DFT results

Q: What does r2SCAN+rVV10 give for NaClO4·2H2O [P-1]?
A: The convex hull distance ΔE_hull is 32 meV atom⁻¹, the cohesive energy per atom is 3.29 eV atom⁻¹ and the density is 2.05 g/cm³.

Q: What does r2SCAN give for KSbO3 [Fd-3m, cubic]?
A: The formation enthalpy is -1.77 eV atom⁻¹.

Q: What does r2SCAN give for ScMg14Zn [P4/mmm, tetragonal]?
A: The shear modulus is 18.1 GPa, the Young's modulus is 47.5 GPa, the Poisson's ratio is 0.31, the density is 2.13 g/cm³, the bulk modulus (K) is 41.8 GPa and the universal elastic anisotropy index is 8.0.

Task: estimate the r2SCAN result for YMgAgAu [F-43m, cubic].
Answer: optical absorption per unit volume of a small spherical particle in water between 400 and 700 nm 34 μm²/μm³ and optical absorption per unit volume of a small spherical particle in water between 700 and 1350 nm 3.6 μm²/μm³